First-principles data

compound, system, method, remark, reacting Si-C distance at the transition state [Å], reacting Ru-O distance at the transition state [Å], reacting Si-O distance at the transition state [Å], reacting Ru-C distance at the transition state (shortest of 5) [Å], reacting Ru-C distance at the transition state (longest of 5) [Å]
methylated a-SiO2 (SiOCH model) with 2.8 Si-CH3 and 1.4 OH per nm², "reaction O-[C4H12NSi]* + RuCp2 → O-Ru(C5H5)* + [C4H12NSi]C5H5 (RuCp2 = bis(cyclopentadienyl)ruthenium) at a full inhibitor layer of bis(dimethylamino)dimethylsilane (bound by SiMe2(NMe2)2 + H* → SiC4H12N* + C2H7N; 0.7 per nm²), supercell area of 1.45 nm²", r2SCAN+rVV10, one patch of a glass that a learned potential made; the slab may have a lower form, 1.98, 2.69, 2.23, 2.17, 2.52